{"formula": "pristine ruthenium (0001) substrate", "case": "surface Ru atom (bonded to 9 Ru, and to N and C of the adsorbate; 0.1 Å above the adsorbate-free surface's top heavy atom; one of 2 alike) beside intact adsorbed 1,2,4-triazole, coverage 0.99 per nm²", "xc": "RPBE ΔSCF on r²SCAN+rVV10 geometries", "remark": "its lab check passed, but had no case like this", "EB(Ru 3d5/2) (EF = 0, calibrated to one experimental line) [eV]": 279.76, "Ru 3d5/2 CLS relative to the substrate component [eV]": -0.24}